Simulation summary

compound & space group & method & remark & E$_{mix}$ (ref. MgMnIn$_4$S$_8$ and MgMnIn$_4$Se$_8$, both R3m) [meV atom⁻¹] \\
\hline
MgMnIn$_4$Se$_5$S$_3$ & P1 & SCAN+rVV10 & doubtful: it includes the strain energy of another functional's geometry & 12.94 \\